First-principles data

We ran HSE06 on Pd2AgAs (Fm-3m) and found that its bulk modulus B is 140 GPa. When Sc4RuAg3 (P4/mmm) is calculated with HSE06, the DOS within ~0.2 eV of EF is 0.585 states/eV per atom. When Cs2LiRhCl6 (P-3m1) is calculated with PBEsol, the total (electronic + ionic) dielectric constant is 7.4. We ran MACE-MPA-0 (machine-learned potential) on TiNi5 (Cmmm) (remark: without LO-TO splitting) and found that its maximum zone-center phonon frequency (no LO-TO splitting) is 256 cm^-1. When Pb4Se3Te (R3m) is calculated with r2SCAN (remark: without LO-TO splitting), the maximum zone-center phonon frequency (no LO-TO splitting) is 170 cm^-1. We ran rev-vdW-DF2 on ordered Sn0.5Ge0.5O (P4/nmm) (under uniaxial strain of -1% in the [100] direction) and found that its volume is 16.9 Å³ per atom. When ZrTiSnS6 (P3m1) (under uniaxial strain of +1% in the [11-20] direction) is calculated with r²SCAN+D3(BJ), the wavenumber of the lowest-lying optical phonon at the Brillouin zone centre (negative if imaginary) is 23.83 cm^-1. We ran PBEsol+SOC on LiSc2O3H (Immm) and found that its me* is 0.70 mₑ.